Simulation summary

According to r2SCAN, BaSnO3 (space group R-3) has a Pugh ratio (K/G) of 2.60, a longitudinal wave velocity of 5.01 km/s, a shear-wave speed cs of 2.53 km/s, a mean sound velocity vm of 2.83 km/s, a Debye characteristic temperature of 333 K and a theoretical minimum κL of 0.88 W/(m·K). Experimentally, BaSnO3 (Pm-3m) has a Debye temperature of 497 K (single crystal, calorimetric, flux-grown, undoped). Experimentally, BaSnO3 (cubic perovskite, Pm-3m) has a longitudinal speed of sound of 6150 m/s. Experimentally, BaSnO3 (cubic, Pm-3m) has a transverse speed of sound of 3.333 km/s (single crystal, 298 K). At the r2SCAN level, Mn₃CoNi₁₂ (space group P4/mmm) shows a mean atomic volume of 11.0 Å³ per atom. According to r2SCAN, Y₆In₂C (space group Fm3̄m) has an EFG Vzz (Y) of -11.4 ×10²¹ V/m², an asymmetry parameter η of the Y EFG tensor of 0.00, an EFG Vzz (In) of 0.00 ×10²¹ V/m² and an EFG Vzz (C) of 0.00 ×10²¹ V/m². According to r²SCAN shifted to the HSE06 gap, KS₂O₃ (space group Cc) has a refractive index in the long-wavelength limit of 1.71, an electronic dielectric constant of 2.92, a RI at 589 nm of 1.74, a long-wavelength Δn of 0.053, a birefringence at 589 nm of 0.057 and an Abbe value of 34. In experiments on it, the refractive index is 1.6057 (at 589 nm, middle principal value). According to r²SCAN+rVV10, Cs₂PuAs₂O₆ (space group C2/m) has a conduction-band effective mass along a of 3.9 m_e and an electron effective mass along the b axis of 8.7 m_e. According to r2SCAN, Ca₂InIrO₆ (space group P2₁/c) has an average partial charge on calcium by Bader partitioning of 1.60 e, an average partial charge on indium by Bader partitioning of 1.96 e, an average partial charge on iridium by Bader partitioning of 2.05 e and an average partial charge on oxygen by Bader partitioning of -1.20 e. According to r2SCAN, Pd₅Pt₂Al (space group Pbam) has a color coordinate L* of 86, an a* value of 1, a CIELAB b* of 4 and a C* value in CIELAB color space of 4. At the r2SCAN level, Sc₂GaGe (space group Amm2) shows a stiffness coefficient c11 of 181 GPa, a stiffness coefficient c12 of 62.8 GPa, a stiffness coefficient c13 of 33.8 GPa, a stiffness coefficient c22 of 154 GPa, a stiffness coefficient c23 of 44.1 GPa and a stiffness coefficient c33 of 209 GPa. According to r²SCAN+rVV10, NaInP₂S₆ (space group Fdd2) has a hull distance of 0.0 meV atom⁻¹, an atomisation energy per atom of 3.58 eV/atom and a density ρ of 2.64 g/cc. At the r²SCAN+rVV10 level, Y₅Bi₃ (space group Pnma) shows a first-neighbor distance r(Y–Bi) of 3.07 Å. At the r²SCAN+U+rVV10 shifted to the HSE06 gap level, CsMnIn₂Cl₅ (space group I4/mcm) shows a refractive index at 589 nm (E ⊥ c) of 2.09 and a nc(589 nm) of 2.04. At the HSE06 level, LiMo2O3(PO4)2 (space group P21/m) shows a size of the largest magnetic moment inside any molybdenum atomic sphere of 0.38 Bohr magnetons and a size of the largest magnetic moment inside any oxygen atomic sphere of 0.13 Bohr magnetons. At the r2SCAN level, BaZn2(BO3)2 (space group P-1) shows a stiffness coefficient c24 of -29.6 GPa, a stiffness coefficient c25 of 2.8 GPa, a stiffness coefficient c26 of -9.6 GPa, a stiffness coefficient c34 of -10.9 GPa, a stiffness coefficient c35 of 6.6 GPa and a stiffness coefficient c36 of 5.2 GPa. According to r²SCAN+rVV10, Cs₃Ca₂At₂Cl₅ (space group I4/mmm) has a mean atomic volume of 36.5 Å³ per atom. According to r2SCAN, Rh₂PdPt₃ (space group P4/mmm) has a bulk resistivity times mean free path along the axis where the product is largest of 7.94 ×10⁻¹⁶ Ω m². According to r2SCAN, La2PdPt4Zn3 (space group P-4m2) has a first-neighbor distance r(Pt–Zn) of 2.48 Å, a first-neighbor distance r(Pd–Pt) of 2.70 Å and a first-neighbor distance r(La–Pt) of 3.10 Å. According to r²SCAN+U, CoFe₂(PO₄)₃ (space group R3̄c) has an average partial charge on cobalt by Bader partitioning of 1.81 e, an average partial charge on iron by Bader partitioning of 2.05 e, an average partial charge on phosphorus by Bader partitioning of 3.90 e and an average partial charge on oxygen by Bader partitioning of -1.47 e. According to r²SCAN+rVV10 shifted to the HSE06 gap, C₈H₄₀N₄O₁₆P₄ (space group P2₁/c) has a refractive index in the long-wavelength limit of 1.53, an electronic dielectric constant of 2.35, a RI at 589 nm of 1.54, a long-wavelength Δn of 0.009, a birefringence at 589 nm of 0.009 and an Abbe value of 86. At the r²SCAN+U level, Ca₃MnFe₂O₈ (space group P2₁) shows an enthalpy of formation of -2.49 eV/atom. At the r2SCAN level, Sr₂Ir₃CuSn₄ (space group P4̄m2) shows a density of states at the Fermi level of 0.60 per eV per atom. At the r2SCAN level, Ba₂Ag₄AuZn₃ (space group P4̄m2) shows an enthalpy of formation of -0.25 eV/atom. At the r²SCAN+rVV10 shifted to the HSE06 gap level, C₅H₄BrNO (space group Pna2₁) shows a lowest photon energy with direct absorption coefficient α_dir ≥ 1 μm⁻¹ of 4.46 eV, a calculated onset–gap separation (E_onset − E_gap) of 0.01 eV, a lowest photon energy with direct absorption coefficient α_dir ≥ 10 μm⁻¹ of 4.47 eV, an α_dir(589 nm) of 0.00 per μm and a maximum theoretical PV efficiency for a 0.5-micrometer-thick absorber (direct absorption only) of 0.0 %. According to r2SCAN, PdAuSn₄ (space group P2₁/c) has a Pd 4d orbital occupancy per atom of 9.3, a centre of gravity of the occupied Pd 4d states with respect to the Fermi energy of -3.49 eV, an Au 5d orbital occupancy per atom of 9.6, a centre of gravity of the occupied Au 5d states with respect to the Fermi energy of -5.15 eV, a Sn 5s orbital occupancy per atom of 1.6 and a centre of gravity of the occupied Sn 5s states with respect to the Fermi energy of -7.02 eV. At the r2SCAN level, SrCa₃S₄ (space group P4/mmm) shows a shear modulus G of 40.4 GPa, a modulus of elasticity of 98.5 GPa, a ν of 0.22, a density ρ of 2.87 g/cc, a bulk modulus of elasticity of 58.4 GPa and a universal anisotropy of 0.29. According to r2SCAN, HoPtGe (space group Pnma) has a stiffness coefficient c44 of 75.9 GPa, a stiffness coefficient c55 of 64.3 GPa and a stiffness coefficient c66 of 47.0 GPa. At the HSE06 level, Y₆CN₂S₂ (space group C2/m) shows a calculated band-gap energy of 0.00 eV. According to r²SCAN+U, SrCoF₅ (space group C2/c) has a Co 3d orbital occupancy per atom of 6.6, a centre of gravity of the occupied Co 3d states with respect to the top of the valence band of -4.19 eV, a F 2p orbital occupancy per atom of 5.7 and a centre of gravity of the occupied F 2p states with respect to the top of the valence band of -1.91 eV. At the r2SCAN level, CaCu₂Ge₂ (space group I4/mmm) shows an ε1 at 633 nm of 1.7 and an ε2 at 633 nm of 8.7. At the r2SCAN level, Y₃Ag₄SnS₈ (space group R3̄m) shows a density of states at the Fermi level of 0.092 per eV per atom. At the HSE06 level, CsKAu₄P₂ (space group I4̄m2) shows a calculated band-gap energy of 1.24 eV. According to r2SCAN, Ba₄CaH₁₀ (space group R3̄m) has an average partial charge on barium by Bader partitioning of 1.47 e, an average partial charge on calcium by Bader partitioning of 1.55 e and an average partial charge on hydrogen by Bader partitioning of -0.74 e. At the r²SCAN + SOC level, wurtz-stannite Cu₂HgSiSe₄ shows a magnitude of the valence-band spin splitting of 0.00 meV, a spin-splitting coefficient αVB of 0.16 eV Å, an energy separation of the spin-split conduction bands of 0.00 meV and a spin-splitting coefficient α for conduction electrons of 0.17 eV Å.